DFT results

Formula	Symmetry	System	Method	Remark	Formation energy with Fermi level at valence band top (charge 0) [eV]
3C-SiC	#216	antimony-on-silicon substitution, under the most favourable growth conditions for the dopant, Δμ_Sb = 0 eV and Δμ_Si = -0.59 eV relative to the elemental phases	r2SCAN with HSE06 band edges + a hydrogenic model with r2SCAN's band mass	not checked against measurements	3.60